Calculated properties

Calculations on tetragonal Ba$_5$Ag$_2$Sn (I4/mcm) with r²SCAN yield a net spin moment of 0.04 μ_B/atom.
Calculations on Ca3Pu2TiN6 (Cm) with r²SCAN yield a net spin moment of 0.67 μ_B/atom.
With r2SCAN+U, we obtain for tetragonal Ti$_2$TaO$_6$ (P4$_2$nm) a net spin moment of 0.00 μ_B/atom.
With r2SCAN+rVV10, we obtain for monoclinic Ba$_{12}$P$_5$N$_2$ (C2/m) a net spin moment of 0.00 μ_B/atom.
With r²SCAN, we obtain for cubic KBaMnH$_6$ (F-43m) a net spin moment of 0.00 μ_B/atom.
Calculations on orthorhombic Cr$_3$Ni$_{13}$ (Amm2) with r²SCAN yield a net spin moment of 0.43 μ_B/atom.
Calculations on tetragonal Ca$_4$AgZn (P4/mmm) with r²SCAN yield a net spin moment of 0.00 μ_B/atom.
Calculations on monoclinic Y$_6$CSe$_2$ (P2$_1$/c) with r2SCAN+rVV10 yield a net spin moment of 0.00 μ_B/atom.
With r²SCAN, we obtain for ScMnGa4 (Pmma) a net spin moment of 0.00 μ_B/atom.
With r2SCAN+U+rVV10, we obtain for monoclinic Mo$_2$SbO$_8$ (C2/m) a net spin moment of 0.00 μ_B/atom.
With r²SCAN, we obtain for Sr9Pb3N2 (P-3m1) a net spin moment of 0.06 μ_B/atom.
With PBE0, we obtain for spinel FeV$_2$O$_4$ a net spin moment of 0.00 μ_B/atom. Measurements on it find a saturation moment per atom of 0.151 μB (spinel).